First-principles data

Task: estimate the DFT (PBE) result for tetragonal RhPtAl2 (P4/mmm).
Answer: calculated energy band gap 0.00 eV

Task: estimate the DFT (PBEsol) result for tetragonal GaAl6Sb7 (I-4m2) (+1% (001) biaxial strain).
Answer: unit-cell edge length a 4.406 Å, lattice constant c 42.59 Å, theoretical density 4.354 g/cc, mean NN distance 2.676 Å, d_min(Sb–first shell) 2.667 Å and maximum first-shell bond length around antimony 2.679 Å

Task: estimate the DFT (PBEsol) result for trigonal GaAlAs2 (P3m1).
Answer: V/N 22.8 Å^3/atom

Q: What does HSE06@PBE give for rhombohedral Cs2CdSeSO6 (R3m)?
A: The calculated energy band gap is 4.67 eV.